Computed values

Y2EuO4 (Fd-3m, #227) | hybrid DFT (HSE06) | theoretical minimum vertical gap between the valence and conduction bands 2.26 eV | theoretical Eg^SOC 1.94 eV
V4AlS8 (F-43m, #216) | DFT (r2SCAN) | bulk modulus K 81 GPa
Sc4SiTe3 (P2/c, #13), (10-1)-oriented surface | DFT (r2SCAN) | surface energy σ 0.53 J m⁻²
spinel Sc2MgTe4 | an optimally tuned hybrid with spin-orbit coupling | theoretical bandgap 1.24 eV
V3Zn (Pm-3n), (210) surface | DFT (PBEsol) | surface energy σ 2.48 J m⁻²
Cu2CaO4 (I41/a, #88), temperature: 300, mass of: Ca, mass: 112.4 | Boltzmann equation in r2SCAN+U, with Ca's mass set to 112.4 | fraction of κL due to wave-like tunneling at 300 K from the r2SCAN+U Boltzmann transport equation with one element's atomic mass altered 2.22 % | proportion of heat-carrying phonon scattering caused by 4-phonon interactions at 300 K (Peierls-Boltzmann equation, r2SCAN with a Hubbard U correction, one element assigned a different mass) 4.1 % | phonon MFP at 50% κL accumulation at 300 K from the r2SCAN+U BTE with the atomic mass of one element modified 81.4 nm | κL along a at 300 K (r2SCAN+U BTE, one element's mass changed) 12.21 W m⁻¹ K⁻¹ | κ_lat,b(300 K) from r²SCAN+U BTE calculations with the mass of one atomic species changed 12.21 W m⁻¹ K⁻¹ | κph ∥ c (300 K, phonon BTE, r2SCAN+U, mass of one atomic species changed) 14.88 W m⁻¹ K⁻¹
PrNi (Cmcm) | DFT (r2SCAN) | volumetric mass density 7.44 g cm⁻³ | energy relative to competing phases -12 meV atom⁻¹ | electronic density of states at the Fermi level N(EF) 0.77 per eV per atom
SnGa2ZnP4 (I-42m, #121) | DFT (r2SCAN) | volumetric mass density 4.34 g cm⁻³ | energy relative to competing phases 7 meV atom⁻¹ | cohesive energy 3.39 eV atom⁻¹